DFT results

compound  symmetry  method  result
AlHf4N2S  P-6m2  r²SCAN  mean Bader basin volume (Al) 22.6 Å³; mean Bader basin volume (Hf) 13.5 Å³; mean Bader basin volume (N) 12.0 Å³; mean Bader basin volume (S) 19.3 Å³
RbPuSiS₄  P-1, no. 2  r2SCAN+rVV10  mean Bader basin volume (Rb) 28.0 Å³; mean Bader basin volume (Pu) 20.4 Å³; mean Bader basin volume (Si) 5.4 Å³; mean Bader basin volume (S) 31.5 Å³
rubidium auride  Pm-3m, no. 221  r²SCAN  mean Bader basin volume (Rb) 27.0 Å³; mean Bader basin volume (Au) 41.8 Å³
Zr3S4  Cmmm  r²SCAN  mean Bader basin volume (Zr) 13.4 Å³; mean Bader basin volume (S) 24.4 Å³
Sc₂Cu₃Ga₄  Cmce, no. 64  r²SCAN  mean Bader basin volume (Sc) 11.8 Å³; mean Bader basin volume (Cu) 15.3 Å³; mean Bader basin volume (Ga) 17.5 Å³
Ca3SnI8  R-3m  r2SCAN+rVV10  mean Bader basin volume (Ca) 14.6 Å³; mean Bader basin volume (Sn) 24.9 Å³; mean Bader basin volume (I) 51.7 Å³
Sc2MgIr4Al  P4/mmm  r²SCAN  mean Bader basin volume (Sc) 8.9 Å³; mean Bader basin volume (Mg) 4.9 Å³; mean Bader basin volume (Ir) 23.6 Å³; mean Bader basin volume (Al) 5.3 Å³
ThCr2Si2-type PrNi₂As₂  I4/mmm, no. 139  r²SCAN  mean Bader basin volume (Pr) 19.8 Å³; mean Bader basin volume (Ni) 12.8 Å³; mean Bader basin volume (As) 19.5 Å³
La5MgRe3O16  P-1  r²SCAN  mean Bader basin volume (La) 17.7 Å³; mean Bader basin volume (Mg) 4.5 Å³; mean Bader basin volume (Re) 9.8 Å³; mean Bader basin volume (O) 12.5 Å³
Mg4Ag2In3  P-1  r²SCAN  mean Bader basin volume (Mg) 7.5 Å³; mean Bader basin volume (Ag) 29.8 Å³; mean Bader basin volume (In) 32.7 Å³
CaYPt₂  Pmn2₁, no. 31  r²SCAN  mean Bader basin volume (Ca) 13.8 Å³; mean Bader basin volume (Y) 15.2 Å³; mean Bader basin volume (Pt) 30.6 Å³
Mn5O9F  P1  r2SCAN+U+rVV10  mean Bader basin volume (Mn) 7.1 Å³; mean Bader basin volume (O) 12.5 Å³; mean Bader basin volume (F) 11.9 Å³
BiAlO₄  Cmmm, no. 65  r²SCAN  mean Bader basin volume (Bi) 12.0 Å³; mean Bader basin volume (Al) 3.4 Å³; mean Bader basin volume (O) 12.9 Å³
Na2TlMnCl6  R3  r2SCAN+U+rVV10  mean Bader basin volume (Na) 9.4 Å³; mean Bader basin volume (Tl) 24.6 Å³; mean Bader basin volume (Mn) 11.7 Å³; mean Bader basin volume (Cl) 32.3 Å³
Ag₂Au₂Sn  P4/mbm, no. 127  r²SCAN  mean Bader basin volume (Ag) 17.2 Å³; mean Bader basin volume (Au) 20.7 Å³; mean Bader basin volume (Sn) 22.1 Å³
K₂Zr₃Cl₉  C2/m, no. 12  r2SCAN+rVV10  mean Bader basin volume (K) 21.8 Å³; mean Bader basin volume (Zr) 15.7 Å³; mean Bader basin volume (Cl) 31.1 Å³
LaAgGa₃  I4mm, no. 107  r²SCAN  mean Bader basin volume (La) 23.3 Å³; mean Bader basin volume (Ag) 22.5 Å³; mean Bader basin volume (Ga) 19.2 Å³
BaNi₂In  R-3m, no. 166  r²SCAN  mean Bader basin volume (Ba) 30.0 Å³; mean Bader basin volume (Ni) 19.0 Å³; mean Bader basin volume (In) 25.1 Å³
SrCu₂In₂  C2/m, no. 12  r²SCAN  mean Bader basin volume (Sr) 20.2 Å³; mean Bader basin volume (Cu) 18.5 Å³; mean Bader basin volume (In) 27.9 Å³
SrCu2  I41/amd  r²SCAN  mean Bader basin volume (Sr) 19.8 Å³; mean Bader basin volume (Cu) 23.1 Å³
ZnPO₃F  P-1, no. 2  r²SCAN  mean Bader basin volume (Zn) 10.2 Å³; mean Bader basin volume (P) 2.8 Å³; mean Bader basin volume (O) 15.4 Å³; mean Bader basin volume (F) 16.6 Å³
NbV5Sb2  P-4m2  r²SCAN  mean Bader basin volume (Nb) 16.1 Å³; mean Bader basin volume (V) 12.4 Å³; mean Bader basin volume (Sb) 22.7 Å³
VCrP₂  P-3m1, no. 164  r²SCAN  mean Bader basin volume (V) 9.6 Å³; mean Bader basin volume (Cr) 9.7 Å³; mean Bader basin volume (P) 18.6 Å³
ZrNi6Ge6  P6/mmm  r²SCAN  mean Bader basin volume (Zr) 13.7 Å³; mean Bader basin volume (Ni) 11.4 Å³; mean Bader basin volume (Ge) 15.1 Å³